DFT results

monoclinic Pb2Sn2HgSe5 (#8), lattice fixed to that of Pb2Sn2HgS5 by r2SCAN meta-GGA -> lowest optical phonon frequency at Γ (imaginary shown as negative) 30.05 cm^-1
orthorhombic Au2AgBi3In2 (#21) by DFT (PBEsol) -> lowest optical phonon frequency at Γ (imaginary shown as negative) -28.38 cm^-1